Task: estimate the HSE06 ΔSCF on r²SCAN geometries result for an O atom (neighbours Ga at 1.85 Å (which has 4 O), Ga at 1.86 Å (5 O), In at 2.23 Å (6 O)) in amorphous In-Ga-Zn oxide (In:Ga:Zn = 1:2:1) (defect-free, quenched sample 1) (remark: not checked against measurements; a learned potential made the glass).
Answer: core-level O 1s binding-energy shift (relative to its element's mean in the defect-free film) -0.21 eV

Task: estimate the LAK ΔSCF on r²SCAN geometries result for an O atom (neighbours Zn at 1.97 Å (which has 4 O), Zn at 2.05 Å (4 O), In at 2.09 Å (5 O), Zn at 2.13 Å (4 O); 3.0 Å from the defect) at an O vacancy holding two H (charge 0; as two H on metals; the missing O was bonded to 1 In, 1 Ga and 1 Zn; nearest metals Ga at 1.7 Å, Zn at 1.8 Å, In at 2.7 Å, Zn at 2.8 Å and In at 3.5 Å) in a-InGaZnO4 at a low density of 5.24 g/cm³ (remark: not checked against measurements; a learned potential made the glass).
Answer: core-level O 1s binding-energy shift (relative to its element's mean in the defect-free film) -0.19 eV

Q: What does HSE06 ΔSCF on r²SCAN+rVV10 geometries give for an O atom (in C5H7O2; bonded to C, and to Si of the surface; O-C 1.30 Å, O-surface Si 1.74 Å) of reacted acetylacetone (enol) (split into C5H7O2 (on Si) and H (on O)) on dehydrated a-SiO2 surface carrying free OH groups (1.4 per nm²) alongside strained, exposed Si atoms (adsorbed at an areal density of 0.69/nm²) (remark: not checked against measurements; one small patch, and a learned potential made the glass; the surface is metastable, as it has a lower form; other products may be lower)?
A: The core-level O 1s binding-energy shift (relative to O bonded to C in gaseous Hacac) is 1.97 eV.

Task: estimate the LAK ΔSCF on r²SCAN geometries result for an O atom (neighbours In at 2.10 Å (which has 5 O), In at 2.13 Å (5 O), In at 2.14 Å (5 O), Zn at 2.41 Å (5 O); 2.88 Å from the defect) at an O vacancy holding one H (charge +1; as H on metal; the missing O was bonded to 4 In; nearest metals In at 2.0 Å, In at 2.2 Å, In at 2.8 Å, In at 3.0 Å and In at 3.6 Å) in amorphous oxide of In and Zn in the atomic ratio 5:1 (remark: not checked against measurements; a learned potential made the glass; without the cell's charged background, about 0.2 eV higher per unit of positive charge).
Answer: core-level O 1s binding-energy shift (relative to its element's mean in the defect-free film) 0.14 eV

Q: What does LAK ΔSCF on r²SCAN geometries give for an O atom (neighbours Zn at 1.90 Å (which has 4 O), In at 2.13 Å (6 O), In at 2.15 Å (5 O); 3.86 Å from the defect) at an O vacancy holding one H (charge -1; as H on metal; the missing O was bonded to 3 In and 1 Ga; nearest metals Ga at 1.6 Å, In at 2.2 Å, In at 2.4 Å, In at 2.5 Å and Ga at 3.4 Å) in In-Ga-Zn oxide (amorphous, 2:1:2 metal atomic ratio) (remark: not checked against measurements; a learned potential made the glass; it may ionize in a larger cell; metals trap two of the electrons, and in HSE06 such forms are almost never as stable as charge +1; includes a lasting rearrangement of the glass; without the cell's charged background, about 0.2 eV higher per unit of positive charge)?
A: The core-level O 1s binding-energy shift (relative to its element's mean in the defect-free film) is -0.69 eV.

Task: estimate the LAK ΔSCF on r²SCAN geometries result for an O atom (bonded to 1 Ti at 1.92 Å and 3 Hf at 2.19 to 2.43 Å; bonded to the added Ti; 4.2 Å into the monoclinic HfO2(010) from the electrode's outer plane) at Ti on Hf's site (3.2 Å into the monoclinic HfO2(010) from the electrode's outer plane) in a stack of TiN(001)/m-HfO2(010)/TiN(001) stack with 3.7 extra O atoms per nm² (remark: atoms' shifts narrowly missed their lab check; one small model of the interface).
Answer: core-level O 1s binding-energy shift (relative to the same atom without the defect) 0.05 eV

Q: What does r²SCAN ΔSCF on HSE06 geometries give for an O atom (bonded to 2 Al at 1.94 to 2.06 Å and 2 Ga at 1.94 to 2.02 Å; 0.7 Å into the amorphous Al2O3 from the interface) in a stack of a-Al2O3/(-201) β-Ga2O3 heterostructure (remark: atoms' shifts narrowly missed their lab check; one small model of the interface; the glass has partly ordered; includes this model's interface dipole)?
A: The core-level O 1s binding-energy shift (relative to the mean line inside the β-Ga2O3) is 0.06 eV.

Task: estimate the r²SCAN ΔSCF result for an O atom (neighbours Ga at 1.81 Å (which has 4 O), Ga at 1.82 Å (4 O), Zn at 2.30 Å (5 O); 2.85 Å from the defect) at interstitial H (charge -1; as H on metal; nearest metals Zn at 1.7 Å, Zn at 2.1 Å, Ga at 2.5 Å, In at 3.2 Å and Zn at 3.4 Å) in In-Ga-Zn oxide (amorphous, 1:3:2 metal atomic ratio) (remark: not checked against measurements; a learned potential made the glass; usually not the lowest form at this charge; without the cell's charged background, about 0.2 eV higher per unit of positive charge).
Answer: core-level O 1s binding-energy shift (relative to its element's mean in the defect-free film) -0.12 eV

Q: What does RPBE ΔSCF on r²SCAN+rVV10 geometries give for an O atom (bonded to H and S; donating an H bond to O) of intact adsorbed MeSO3H on Mo(110), with half a layer of O in threefold hollows (2×1) (coverage 0.89 per nm²) (remark: not checked against measurements; at best metastable, as a reacted form is lower)?
A: The core-level O 1s binding-energy shift (relative to O bonded to H and S in gaseous MeSO3H, after adding the adsorbate-free surface's work function) is -2.05 eV.

Task: estimate the HSE06 ΔSCF result for an O atom (bonded to 3 Al at 1.77 to 1.84 Å; 2.6 Å from the defect's centre; 3.8 Å into the amorphous Al2O3 from the interface) at an O vacancy (charge +2; 5.2 Å into the amorphous Al2O3 from the interface) in a stack of a-ZrO2-coated a-Al2O3 (remark: atoms' shifts narrowly missed their lab check; one small model of the interface; includes a wider rearrangement of the stack; includes this model's interface dipole).
Answer: core-level O 1s binding-energy shift (relative to the mean line inside the amorphous ZrO2 without the defect) 1.32 eV

Task: estimate the RPBE ΔSCF on r²SCAN+rVV10 geometries result for an O atom (bonded to C, and to Ir of the surface) of intact adsorbed Mo(CO)6 on (2×2) phase of fcc-site O on Ir(111) at 1/4 ML coverage (adsorbed at an areal density of 0.98/nm²) (remark: not checked against measurements; partly dissociated, with a bond stretched by over 18%; at best metastable, as a reacted form is lower; a bond of the surface opens).
Answer: core-level O 1s binding-energy shift (relative to O bonded to C in gaseous hexacarbonylmolybdenum, after adding the adsorbate-free surface's work function) -2.42 eV

Task: estimate the r²SCAN ΔSCF on HSE06 geometries result for an O atom (bonded to 1 H at 0.98 Å, 1 Ga at 1.93 Å and 1 In at 2.24 Å; bonded to the added H; 6.1 Å into the amorphous In3GaZn2O8 from the interface) at Sn on In's site with added H (charge +2; 4.4 Å into the amorphous In3GaZn2O8 from the interface) in a stack of amorphous HfO2 on amorphous In3GaZn2O8 (remark: atoms' shifts narrowly missed their lab check; one small model of the interface).
Answer: core-level O 1s binding-energy shift (relative to the mean line inside the amorphous In3GaZn2O8 without the defect) 2.44 eV

Q: What does r²SCAN ΔSCF on r²SCAN+rVV10 geometries give for an O atom (in OH; bonded to H, and to Si of the surface; accepting an H bond from O) of reacted O2 (split into 2 × OH (with H from the slab, on Si)) on (0001)-oriented 4H-SiC with all top-layer Si atoms capped 1:1 by H (adsorbed at an areal density of 1.02/nm²) (remark: not checked against measurements; other products may be lower)?
A: The core-level O 1s binding-energy shift (relative to O bonded to 2 H in gaseous H2O) is -2.25 eV, the initial-state part of the O 1s shift (relative to O bonded to 2 H in gaseous H2O) is 0.83 eV and the final-state (screening) part of the O 1s shift (relative to O bonded to 2 H in gaseous H2O) is -3.08 eV.

Q: What does r²SCAN ΔSCF on HSE06 geometries give for an O atom (bonded to 3 Hf at 2.04 to 2.15 Å; 5.8 Å into the orthorhombic HfO2 from the interface) in a stack of orthorhombic HfO2(100)/amorphous Al2O3 stack (remark: atoms' shifts narrowly missed their lab check; one small model of the interface)?
A: The core-level O 1s binding-energy shift (relative to the mean line inside the orthorhombic HfO2) is -0.14 eV.

Task: estimate the PBEsol ΔSCF on r²SCAN+rVV10 geometries result for an O atom (bonded to H and C, and to Si of the surface) of intact adsorbed MeOH on bare Si0.5Ge0.5(100), with buckled dimers (p(2×2)) (coverage 0.82 per nm²) (remark: not checked against measurements; one random arrangement of the alloy; less sure, as electrons probably drifted into a level that the hole pulls down).
Answer: core-level O 1s binding-energy shift (relative to O bonded to H and C in gaseous MeOH) 0.39 eV

Q: What does HSE06 ΔSCF give for an O atom (bonded to 2 Hf at 1.92 to 1.96 Å with an angle of 112°; 1.6 Å into the amorphous HfO2 from the SiO2/HfO2 interface nearest the channel's lower face) in a stack of HfO2/SiO2/(110) Si heterostructure (remark: atoms' shifts narrowly missed their lab check; one small model of the interface; includes this model's interface dipole)?
A: The core-level O 1s binding-energy shift (relative to the mean line inside the amorphous SiO2 on the channel's upper face) is -2.17 eV.